Sn_6 on single-layer MoTe2, lowest-energy structure lying parallel to the surface | r2SCAN+rVV10 (remark: the flat form isn't level) | closest Sn···Sn contact within the cluster: 2.80 Å | shortest bond length to surface Te: 3.03 Å | net atomic charge summed over the cluster, Bader method: 0.26 e | Hirshfeld-partitioned net spin moment on the supported cluster: 0.1 μ_B | E_adh (vs. isolated cluster at its as-adsorbed geometry, positive if bound): 1.49 eV